Calculated properties

According to r2SCAN, trigonal lithium magnesium sulfide Li2MgS2 (P-3m1, trigonal) has a cell volume per atom of 16.1 Å^3/atom. At the PBE level, tetragonal tantalum niobium silicide Ta2NbSi (I-4, tetragonal) shows an enthalpy of formation of -0.43 eV per atom. According to PBE0, colquiriite LiCaAlF6 has a net magnetization of 0.00 μ_B/atom. At the r2SCAN level, hexagonal TiCoNi2 intermetallic (P63/mmc, hexagonal) shows a cell volume per atom of 11.4 Å^3/atom. According to r²SCAN+rVV10, C20Sb3O2F5 (P1) has a cell volume per atom of 13.3 Å^3/atom. At the r2SCAN level, tetragonal BaAuIn3 intermetallic (I4mm, tetragonal) shows a cell volume per atom of 27.9 Å^3/atom. According to r²SCAN+rVV10, rhombohedral nickel technetium chloride NiTcCl6 (R-3, rhombohedral) has an enthalpy of formation of -1.03 eV per atom. At the r2SCAN level, tetragonal europium bismuth oxide Eu2BiO2 (I4/mmm, tetragonal) shows a bulk modulus of 44 GPa.